HSE06-D3(BJ)//r2SCAN+rVV10 run on (01-12) facet of InF3, reaction In(acac)2* + F* + Hacac(g) → In(acac)3* + HF(g) at a top In atom (originally bonded to 6 F), 1.17 nm² surface cell (remark: not checked against measurements; a state may be metastable; crowded by its periodic images) finished: reaction energy of the ligand uptake step = 1.14 eV
r2SCAN+rVV10 run on sixfold-coordinated site on GaF3(01-12), reaction Ga(hfac)* + F* + Hhfac(g) → Ga(hfac)2* + HF(g) at a top Ga atom (originally bonded to 6 F), 2.01 nm² surface cell (remark: not checked against measurements; a state may be metastable) finished: reaction energy of the ligand uptake step = 0.02 eV
HSE06-D3(BJ)//r2SCAN+rVV10 run on fluorinated (0001)-oriented alpha-phase Al2O3, fluorine areal density 15.3×10¹⁴ cm⁻², reaction Al(acac)* + F* + Hacac(g) → Al(acac)2* + HF(g) at a top Al atom (originally bonded to 3 O and 3 F), 1.37 nm² surface cell (remark: not checked against measurements; a state may be metastable) finished: reaction energy of the ligand uptake step = -0.04 eV
ωB97M-V//r2SCAN+rVV10 run on fluorinated monoclinic HfO2(-111), with 18.3 F per nm², reaction HfBr3* + F* + SiBr4(g) → HfBr4* + SiFBr3(g) at a top Hf atom (originally bonded to already come out onto the surface, 6.3 Å from its site, and has 6 F), in a rebuilt form of the surface, 1.31 nm² cell (remark: not checked against measurements; a state may be metastable; the surface has many rebuilt forms, and lower ones may exist; the surface is metastable, as it has a lower form) finished: reaction energy of the ligand uptake step = -0.03 eV
r2SCAN+rVV10 run on fluorinated wurtzite ZnO(10-10), with 11.9 F per nm², reaction Zn(CH3)* + F* + Al(CH3)3(g) → Zn(CH3)2* + AlF(CH3)2(g) at a top Zn atom (originally bonded to 4 F and 1 O), 1.34 nm² cell (remark: not checked against measurements; a state may be metastable; the surface is metastable, as it has a lower form) finished: reaction energy of the ligand uptake step = -0.22 eV
HSE06-D3(BJ)//r2SCAN+rVV10 run on In2O3(111) (bixbyite, Ia-3, fluorinated surface, 3.4 F/nm²), reaction In(C2H5)2* + F* + C2H6(g) → In(C2H5)3* + HF(g) at a top In atom (originally bonded to 3 O and 3 F), 1.78 nm² surface cell (remark: not checked against measurements; a state may be metastable) finished: reaction energy of the ligand uptake step = 2.34 eV
ωB97M-V//r2SCAN+rVV10 run on fluorinated bixbyite Y2O3(111), with 3.1 F per nm², reaction Y(hfac)* + F* + Hhfac(g) → Y(hfac)2* + HF(g) at a top Y atom (originally bonded to 3 O and 3 F), 1.94 nm² cell (remark: not checked against measurements; a state may be metastable) finished: reaction energy of the ligand uptake step = -0.29 eV
HSE06-D3(BJ)//r2SCAN+rVV10 run on α-AlF3(11-20), reaction Al(acac)* + F* + Hacac(g) → Al(acac)2* + HF(g) at a top Al atom (originally bonded to 5 F), 1.39 nm² cell (remark: not checked against measurements; a state may be metastable) finished: reaction energy of the ligand uptake step = -0.34 eV
ωB97M-V//r2SCAN+rVV10 run on amorphous HfF4, reaction HfH* + F* + H2(g) → HfH2* + HF(g) at a top Hf atom (originally bonded to 6 F), 1.39 nm² surface cell (remark: not checked against measurements; one site of one small amorphous model) finished: reaction energy of the ligand uptake step = 1.92 eV
RPBE//r2SCAN+rVV10 run on amorphous HfO2 with 6.7 F per nm², reaction HfH3* + F* + H2(g) → HfH4* + HF(g) at a top Hf atom (originally bonded to 5 F and 1 O), 1.19 nm² cell (remark: not checked against measurements; one patch of a glass that a learned potential made; the surface is metastable, as it has a lower form) finished: reaction energy of the ligand uptake step = 1.58 eV
rev-vdW-DF2//r2SCAN+rVV10 run on β-Si3N4(0001) with 6.0 F and 6.0 NH per nm², reaction Si* + F* + CH4(g) → Si(CH3)* + HF(g) at a top Si atom (originally bonded to 3 N and 1 F), 1.50 nm² cell (remark: not checked against measurements) finished: reaction energy of the ligand uptake step = 1.64 eV
rev-vdW-DF2//r2SCAN+rVV10 run on fluorine-passivated β-Ga2O3(010) with 11.6 fluorine atoms per nm², reaction Ga(NMe2)2* + F* + Ga(NMe2)3(g) → Ga(NMe2)3* + GaF(NMe2)2(g) at a top Ga atom (originally bonded to 3 F and 2 O), 1.37 nm² surface cell (remark: not checked against measurements; a state may be metastable; the surface is metastable, as it has a lower form) finished: reaction energy of the ligand uptake step = -0.01 eV